crystal, symmetry, system, theory, ionisation energy [eV]
CdHgZnS3, Imm2, "(010) surface plane, 7.9 Å film", LDA, 5.89
BeGeAs2, P3m1, "(11-20) surface plane, 3.8 Å film", PBE, 5.55